First-principles data

HSE run on Ba4AsTe2I (space group I4/mmm) finished: computed energy gap = 1.38 eV
r2SCAN+D3(BJ) run on 3R-TaS2, uniaxial strain ε = -0.5% along [1-100] finished: average lateral strain = 0.106 %